Computed values

| crystal | symmetry | system | theory | remark | result |
|---|---|---|---|---|---|
| CaCu2O3 | Pmmn, #59 | Cl(O) (4-fold site), 1 in 24 | r²SCAN+D3(BJ) | - | D(E) averaged from about 0.4 eV below to about 0.4 eV above EF 0.260 states/eV per atom |
| La3Cu4P4O2 | I4/mmm, #139 | neutral P(Cu), 26-atom cell | r2SCAN | - | D(E) averaged from about 0.4 eV below to about 0.4 eV above EF 0.186 states/eV per atom |
| AgCu3 | C2/m, #12 | Pd(Cu) (next to 4 Ag and 8 Cu), 8.33% Pd | PBEsol | - | D(E) averaged from about 0.4 eV below to about 0.4 eV above EF 0.293 states/eV per atom |
| V4MnIr5 | P4/mmm, #123 | - | GAM | - | D(E) averaged from about 0.4 eV below to about 0.4 eV above EF 1.089 states/eV per atom; spin polarization around the Fermi energy 3.44 % |
| MnFe6Co | I4/mmm, #139 | Ru(Fe) (next to 8 Fe), 1 in 24 | PBEsol | - | D(E) averaged from about 0.4 eV below to about 0.4 eV above EF 1.059 states/eV per atom; spin polarization around the Fermi energy 28.50 %; M_tot per cell 64.82 Bohr magnetons; max. atomic spin moment ms 2.264 Bohr magnetons |
| Ti6AuAs2 | P31m, #157 | neutral Va(Ti) (6-fold site), 27-atom cell | HSE12s+SOC | - | D(E) averaged from about 0.4 eV below to about 0.4 eV above EF 0.621 states/eV per atom |
| half-Heusler NiMnSb | - | neutral Sb(Ni), 24-atom cell | r2SCAN | - | D(E) averaged from about 0.4 eV below to about 0.4 eV above EF 0.259 states/eV per atom; spin polarization around the Fermi energy 37.32 %; max. atomic spin moment ms 4.013 Bohr magnetons |
| RhPd8 | I4/mmm, #139 | neutral Rh(Pd) (next to 10 Pd and 2 Rh), 27-atom cell | HSEsol | - | D(E) averaged from about 0.4 eV below to about 0.4 eV above EF 1.288 states/eV per atom |
| Al2Se2Te | Immm, #71 | - | PBEsol | - | D(E) averaged from about 0.4 eV below to about 0.4 eV above EF 0.318 states/eV per atom; shear modulus (VRH average) 30.27 GPa; Hill Young's modulus EH 75.72 GPa; Poisson's ratio from the Hill-averaged bulk and shear moduli 0.251; longitudinal sound speed in the polycrystalline material 4.360 km s⁻¹; polycrystalline transverse sound velocity 2.515 km s⁻¹ |
| Sc9NbGe6 | P-31m | far pair | PBEsol | doubtful: the average over energy may be far from the value at the Fermi level itself, and can even change the other way | D(E) averaged from about 0.4 eV below to about 0.4 eV above EF 0.717 states/eV per atom |
| Mg3Sc2Au2Zn | P-4m2, #115 | - | r2SCAN | - | D(E) averaged from about 0.4 eV below to about 0.4 eV above EF 0.460 states/eV per atom |
| Mg3Zr | P6_3/mmc, #194 | neutral Va(Zr), 24-atom cell | BEEF-vdW | - | D(E) averaged from about 0.4 eV below to about 0.4 eV above EF 0.741 states/eV per atom |